Computed values

cubic BP in F-43m, #216, Si on P's site at the coherent twin boundary on (111), a rotation twin, charge -1, relative to its site in the bulk on the polar fault's lower-energy side
functional: HSE06 on r2SCAN geometries (VASP)
remark: not checked against measurements; uncertain by about 0.005 eV from the potential step across the fault
site energy (1.0 Å from the fault's middle towards the cation face, in hexagonal stacking): -0.052 eV
site energy (1.6 Å from the fault's middle towards the anion face, in cubic stacking): 0.017 eV

InGaZnO4 (space group R3m) with 1.56% H substitution on the O sublattice (7.7×10²⁰ cm⁻³), crystal with Ga and Zn in separate layers, periodic array of neutral dopants, site beside 1 Ga and 3 Zn, at the undoped r2SCAN lattice, no spin-orbit coupling
functional: LAK on r2SCAN geometries
remark: not checked against measurements; the Fermi level is uncertain
Fermi level above the conduction band edge: 0.860 eV

pristine Cu(111), reaction RuO4 → RuO3* + O* at a full inhibitor layer of pivalic acid (bound by tBuCOOH → C5H9O2* + ½ H2; 3.4 per nm²), less one molecule per cell,, 1.48 nm² cell, gas at 10 Pa
functional: transition-state theory on optB88-vdW//r2SCAN+rVV10
remark: not checked against measurements; the inhibitors move aside, over an unknown barrier; the product can fall back, so it assumes a further step that takes 1 s; with estimated vibrations
log10 of the net rate per site in s⁻¹, ignoring competing reactions (150 °C): -8.6
log10 of the net rate per site in s⁻¹, ignoring competing reactions (250 °C): -6.9
log10 of the net rate per site in s⁻¹, ignoring competing reactions (350 °C): -5.6

oxygen-deficient Ga-doped rutile TiO2 (2 Ti-site Ga and 1 O vacancy in 8 f.u.), lowest arrangement found, (101) film clamped to the lattice of RuO2, space group P1, the ideal rutile cell's axes
functional: DFT (LDA)
remark: the same calculation in PBEsol on the r2SCAN+rVV10 structure missed its lab check; for one orientation of the dopants
optical permittivity along a: 6.30
optical permittivity along b: 6.10
optical permittivity along c: 7.04